Calculated properties

DFT-r2SCAN gives Sr2PdGa3Sn4 (P-4m2) a volume per atom of 25 Å³/atom.
DFT-r2SCAN predicts that Na3Pd5F12 (C2/m) has a volume per atom of 14 Å³/atom.
DFT-r2SCAN predicts that MnRhSn (P6_3/mmc) has a volume per atom of 17 Å³/atom.
r2SCAN+rVV10 predicts that KSeBr3 (P2_1/m) has a volume per atom of 32 Å³/atom.